Ir3Ga2Al [P4/mmm], -0.75% biaxial strain in the (001) plane; HSE06 hybrid DFT; lowest zone-centre optic mode frequency (negative when imaginary) 74.52 cm-1
BeCdZn2S4 [R3m], +1.5% biaxial strain in the (0001) plane; HSE06 hybrid DFT; computed energy gap 2.93 eV